[DFT-HSE06] AgPbSm (P63mc, #186): undoped conductivity over relaxation time (300 K) = 66 ×10¹⁸ per Ω m s, undoped conductivity over relaxation time (600 K) = 67 ×10¹⁸ per Ω m s, undoped conductivity over relaxation time (900 K) = 68 ×10¹⁸ per Ω m s
[r²SCAN with spin–orbit coupling] orthorhombic zinc monoantimonide (remark: The undoped crystal's own electrons and holes change the coefficient by 10 μV/K or more up to 10¹⁹ per cm³ at 600 K and up to 10¹⁹ at 900 K, and the second set's often at heavier doping and lower temperature too. Those values, of which some even have their sign reversed, hang on the gap, and on giving electrons and holes the same relaxation time. r2SCAN usually makes a gap too narrow. HSE06 gives these bands a gap of 0.57 eV): undoped conductivity over relaxation time (c, 300 K) = 0.0053 ×10¹⁸ per Ω m s, undoped conductivity over relaxation time (c, 600 K) = 0.38 ×10¹⁸ per Ω m s, undoped conductivity over relaxation time (c, 900 K) = 1.9 ×10¹⁸ per Ω m s
[HSE06 with spin–orbit coupling] CuInSTe (I212121, #24): undoped conductivity over relaxation time (600 K) = 0.0024 ×10¹⁸ per Ω m s, undoped conductivity over relaxation time (900 K) = 0.047 ×10¹⁸ per Ω m s
[r²SCAN with spin–orbit coupling] CuSbSrTe3 (P21/m, #11) (remark: The undoped crystal's own electrons and holes change the coefficient by 10 μV/K or more up to 10¹⁹ per cm³ at 600 K and up to 10²⁰ at 900 K, and the second set's often at heavier doping and lower temperature too. Those values, of which some even have their sign reversed, hang on the gap, and on giving electrons and holes the same relaxation time. r2SCAN usually makes a gap too narrow. HSE06 gives these bands a gap of 0.89 eV): undoped conductivity over relaxation time (third, 300 K) = 7.5e-05 ×10¹⁸ per Ω m s, undoped conductivity over relaxation time (third, 600 K) = 0.0095 ×10¹⁸ per Ω m s, undoped conductivity over relaxation time (third, 900 K) = 0.055 ×10¹⁸ per Ω m s